Simulation summary

According to r²SCAN+SOC, Nb3In(110) surface (space group P4/mmm, no. 123) (7.2 Å film) has a density of states N(E) averaged over approximately EF ± 0.2 eV of 0.949 states/eV per atom.
According to PBEsol, hexagonal VSi2(11-20) surface (9.8 Å film) has a density of states N(E) averaged over approximately EF ± 0.2 eV of 0.721 states/eV per atom.
According to r2SCAN, Sc3PdO(110) surface (space group Cmcm, no. 63) (9.5 Å film) has a density of states N(E) averaged over approximately EF ± 0.2 eV of 0.781 states/eV per atom.
At the vdW-DF-C09 level, Y6Rh5Ga(001) surface (space group Immm, no. 71) (7.2 Å film) shows a density of states N(E) averaged over approximately EF ± 0.2 eV of 0.732 states/eV per atom.
According to r²SCAN+SOC, VRuAg2(101) surface (space group P4/nmm, no. 129) (8.6 Å film) has a density of states N(E) averaged over approximately EF ± 0.2 eV of 0.456 states/eV per atom.
According to HISS, CuAu-type NbIr(101) surface (9.1 Å film) (remark: doubtful: the cells may differ in a second way, such as a distortion that only some of them made, so their differences needn't come from the stated change) has a density of states N(E) averaged over approximately EF ± 0.2 eV of 0.647 states/eV per atom.
According to PBEsol, the (010) surface of ZrTi3Nb3 (space group P21/m) (11.8 Å film) has a density of states N(E) averaged over approximately EF ± 0.2 eV of 1.626 states/eV per atom.
According to r2SCAN, CoPdAu2Sn4 (space group C2/m) has a density of states N(E) averaged over approximately EF ± 0.2 eV of 0.468 states/eV per atom.
At the SG4 level, Zr5C4N(010) surface (space group Immm, no. 71) (4.6 Å film) shows a density of states N(E) averaged over approximately EF ± 0.2 eV of 0.302 states/eV per atom.
According to PBEsol, the (11-20) surface of Fe3Ga2 (space group R-3m) (4.0 Å film) has a density of states N(E) averaged over approximately EF ± 0.2 eV of 0.899 states/eV per atom, a spin polarization near the Fermi level of -43.20 % and a largest on-site spin moment of 2.570 μ_B.
At the LDA level, the (001) surface of Ca3Pt4Ga2 (space group C2/m) (16.9 Å film) (remark: doubtful) shows a density of states N(E) averaged over approximately EF ± 0.2 eV of 0.436 states/eV per atom.
At the HSE06 level, ScHfP2 (space group R-3m, no. 166) shows a density of states N(E) averaged over approximately EF ± 0.2 eV of 0.294 states/eV per atom and a mean Fermi speed of 8.040 10⁵ m/s.